LiCa2Al (space group Fm-3m, No. 225) by phonons alone in r²SCAN, at 300 K → electron mean free path λ at 300 K (r2SCAN, with any SOC correction) 6.9 nm, phonon-limited electrical resistivity at 300 K (r2SCAN, including any spin-orbit correction) 55.59 μΩ·cm
CaCu2Al (space group R-3m) by phonons alone in r²SCAN, at 300 K → electron mean free path λ at 300 K (r2SCAN, with any SOC correction) 7.2 nm, ρph(300 K) 21.74 μΩ·cm
Mg4RhPd (space group P4/mmm, No. 123) by phonons alone in r²SCAN, at 300 K → electron mean free path λ at 300 K (r2SCAN, with any SOC correction) 20.2 nm, phonon-limited electrical resistivity at 300 K (r2SCAN, including any spin-orbit correction) 6.99 μΩ·cm
Cr3Tc2C4 (space group P6_3/mmc, No. 194) by phonons alone in r²SCAN, at 300 K → electron mean free path λ at 300 K (r2SCAN, with any SOC correction) 9.1 nm, ρph(300 K) 13.06 μΩ·cm